Q: What does r2SCAN+rVV10 give for CrGeTe6 (C2/m)?
A: The size of the spin moment per chromium atom with spin-orbit interaction included is 3.06 μ_B and the total spin magnetic moment with spin-orbit coupling is 2.78 μB per formula unit.

Task: estimate the r2SCAN result for La5ZnAl4 (P4/mmm).
Answer: bandwidth of hyperbolic dispersion 0.00 eV and mean ε2 over 800–2500 nm (interband only, no Drude term) 34

Task: estimate the r2SCAN + spin-orbit coupling result for Ba3Sr2Cl10 (R-3m).
Answer: spin-orbit-induced spin splitting in the valence band 0.00 meV, k-linear spin-splitting coefficient of the valence band 0.00 eV Å, conduction-band spin splitting 0.00 meV and conduction-band spin-splitting coefficient α 0.00 eV Å

Q: What does r2SCAN give for KBiO2 (C2/c)?
A: The average Bader volume of K is 19.3 Å^3, the average Bader volume of Bi is 23.8 Å^3 and the average Bader volume of O is 16.7 Å^3.